Calculated properties

According to r2SCAN meta-GGA, MgLu2B6 (P6/mmm) (P6/mmm order with 33% unlike pairs) has an E_form of -0.56 eV per atom.